First-principles data

With r²SCAN on HSE06 geometries, we obtain for a complex of scandium substituting for hafnium and carbon substituting for oxygen (Sc_Hf–C_O) in ordered Hf0.5Zr0.5O2 (Pc, #7) (polar orthorhombic phase, Hf and Zr in alternate (001) planes, charge 0, spin 1/2, on the O site with 2 Hf and 1 Zr at a mean 2.11 Å, about C1 symmetry, nucleus: O with 1 C at 1.39 Å, 1 Sc at 2.05 Å and 1 Zr at 2.12 Å, 1.39 Å from the atom with the most spin) (remark: this charge is never the stable one) a quadrupolar coupling constant χ of oxygen-17 of -6.91 MHz and a spin density integrated over the atom's Voronoi cell of 0.145 electrons.

With HISS, we obtain for a substitutional chlorine impurity (Cl_O) in an amorphous oxide of Ga and Zn in the atomic ratio 2:1 (O site, originally CN = 3 with r(O–Ga) = 1.87, 1.90, 1.94 Å) (remark: a learned potential made the glass; not checked against measurements; one site in one model) a Fermi level, counted upwards from the conduction band minimum, at which the ion takes two electrons and parts into a neutral O vacancy and a distant ion (charge +1) of -0.31 eV.